Computed values

Compound, System, Functional, Remark, Adsorption energy (negative if bound) [eV]
"HCl/Si(111):Cl, with each top-layer Si bonded to a single Cl", "intact molecule, surface coverage 0.87 nm^-2", rev-vdW-DF2//r2SCAN+rVV10, not checked against measurements, -0.14